We ran HSE06 on the neutral silicon vacancy in V-phase Sc2AlSi2 (30-atom cell, from the pure elements) (remark: doubtful: it includes the strain energy of another functional's geometry) and found that its formation energy is 2.0 eV.
When a gold dopant on a molybdenum site in MoAl5 [P6322] (1 in 8) is calculated with r2SCAN, the substitution energy is 1.8 eV.